r²SCAN+rVV10 run on non-crystalline Ta2O5, reaction Ta-O + H2 → Ta-H + H-O of one molecule with one Ta-O bond, at one 1.98 Å bond picked for a low transition state and for a low product, with the attacked Ta bonded to 5 O, and the leaving O to 2 Ta at an angle of 105° to the bond, with the molecule beside it, before it reacts (remark: a learned potential made the glass) finished: Bader charge of the attacked Ta = 2.93 e, Bader charge of the leaving O = -1.17 e, Bader charge of the molecule's attacking H = -0.03 e, Bader charge of the transferred H = 0.05 e